Computed values

Calculations on NbZr2C2N (P-3m1) with PET-OMAD-S (machine-learned potential) yield a single-crystal elastic constant C44 of 182.9 GPa, a ν_VRH of 0.238, a polycrystalline longitudinal elastic wave velocity v_l of 7.795 km s⁻¹, a transverse elastic wave velocity in the polycrystal of 4.573 km s⁻¹ and a θ_D from the mean sound velocity of 662.7 K. Calculations on Cd3MgSSe3 (R3m) with SevenNet-l3i5 (machine-learned potential) yield a single-crystal elastic constant C44 of 13.72 GPa, a ν_VRH of 0.348, a polycrystalline longitudinal elastic wave velocity v_l of 3.824 km s⁻¹, a transverse elastic wave velocity in the polycrystal of 1.846 km s⁻¹ and a θ_D from the mean sound velocity of 202.8 K. Calculations on Cd2SSe (P3m1) with DFT (PBE) yield a single-crystal elastic constant C44 of 13.61 GPa, a ν_VRH of 0.353, a polycrystalline longitudinal elastic wave velocity v_l of 3.727 km s⁻¹, a transverse elastic wave velocity in the polycrystal of 1.777 km s⁻¹ and a θ_D from the mean sound velocity of 196.3 K. With MACE-MPA-0+D3(BJ) (machine-learned potential), we obtain for NbTaNa2O6 (R3) a single-crystal elastic constant C44 of 55.55 GPa, an ω_max(Γ) of the simulation cell of 923.9 cm^-1, a ν_VRH of 0.281, a polycrystalline longitudinal elastic wave velocity v_l of 6.094 km s⁻¹, a transverse elastic wave velocity in the polycrystal of 3.365 km s⁻¹ and a θ_D from the mean sound velocity of 486.2 K. Calculations on TiZr2SiO8 (I-4m2) with MACE-MPA-0 (machine-learned potential) yield a single-crystal elastic constant C44 of 53.68 GPa, a ν_VRH of 0.337, a polycrystalline longitudinal elastic wave velocity v_l of 8.082 km s⁻¹, a transverse elastic wave velocity in the polycrystal of 4.012 km s⁻¹ and a θ_D from the mean sound velocity of 584.4 K. Calculations on AgCsO (I4/mmm) with r2SCAN+rVV10 yield a single-crystal elastic constant C44 of 5.55 GPa, a ν_VRH of 0.336, a polycrystalline longitudinal elastic wave velocity v_l of 2.703 km s⁻¹, a transverse elastic wave velocity in the polycrystal of 1.342 km s⁻¹ and a θ_D from the mean sound velocity of 151.0 K. With SevenNet-0 (machine-learned potential), we obtain for GaMg2CuS4 (I-42m) a single-crystal elastic constant C44 of 32.34 GPa and an ω_max(Γ) of the simulation cell of 329.6 cm^-1. With MACE-MPA-0 (machine-learned potential), we obtain for SrLi4N2 (I41/amd) a single-crystal elastic constant C44 of 15.17 GPa, a ν_VRH of 0.284, a polycrystalline longitudinal elastic wave velocity v_l of 5.858 km s⁻¹, a transverse elastic wave velocity in the polycrystal of 3.219 km s⁻¹ and a θ_D from the mean sound velocity of 444.1 K. With EAM (force field), we obtain for AgCuAl2 (P-6m2) (remark: doubtful: it relaxed to a cell whose proportions differ from the given one's by over 8%) a single-crystal elastic constant C44 of 21.40 GPa, a ν_VRH of 0.371, a polycrystalline longitudinal elastic wave velocity v_l of 4.869 km s⁻¹, a transverse elastic wave velocity in the polycrystal of 2.206 km s⁻¹ and a θ_D from the mean sound velocity of 296.3 K. With MEAM (force field), we obtain for Ni2FeMn (I-4m2) (remark: not the ground state) a single-crystal elastic constant C44 of 79.01 GPa, a ν_VRH of 0.338, a polycrystalline longitudinal elastic wave velocity v_l of 5.516 km s⁻¹, a transverse elastic wave velocity in the polycrystal of 2.731 km s⁻¹ and a θ_D from the mean sound velocity of 403.3 K. Calculations on PdNiCo6Si8 (R3) with GFN1-xTB (tight binding) yield a single-crystal elastic constant C44 of 61.08 GPa, an ω_max(Γ) of the simulation cell of 391.0 cm^-1, an enthalpy of mixing ΔH_mix from the R3 end members Co3NiSi4 and Co3PdSi4 of 0.025 meV per atom, a ν_VRH of 0.345, a polycrystalline longitudinal elastic wave velocity v_l of 6.042 km s⁻¹ and a transverse elastic wave velocity in the polycrystal of 2.937 km s⁻¹. Calculations on Bi2Pt2ScLu (R3m) with PET-OMAD-S (machine-learned potential) yield a single-crystal elastic constant C44 of 43.44 GPa, a ν_VRH of 0.303, a polycrystalline longitudinal elastic wave velocity v_l of 3.601 km s⁻¹, a transverse elastic wave velocity in the polycrystal of 1.915 km s⁻¹ and a θ_D from the mean sound velocity of 223.8 K. Calculations on ZnCsBr3 (P63/mmc) with DFT (PBEsol) yield a single-crystal elastic constant C44 of 2.74 GPa, a ν_VRH of 0.315, a polycrystalline longitudinal elastic wave velocity v_l of 2.260 km s⁻¹, a transverse elastic wave velocity in the polycrystal of 1.174 km s⁻¹ and a θ_D from the mean sound velocity of 124.8 K. Calculations on NiCoFe2 (P4/mmm) with MEAM (force field) yield a single-crystal elastic constant C44 of 110.3 GPa and a ν_VRH of 0.343. With SevenNet-0+D3(BJ) (machine-learned potential), we obtain for Li3PSe4 (I-42m) a single-crystal elastic constant C44 of 5.57 GPa, an ω_max(Γ) of the simulation cell of 349.0 cm^-1, a ν_VRH of 0.421, a polycrystalline longitudinal elastic wave velocity v_l of 3.056 km s⁻¹, a transverse elastic wave velocity in the polycrystal of 1.132 km s⁻¹ and a θ_D from the mean sound velocity of 136.4 K. Calculations on RuTiCa2O6 (P4/mmm) with MACE-MPA-0 (machine-learned potential) yield a single-crystal elastic constant C44 of 55.86 GPa.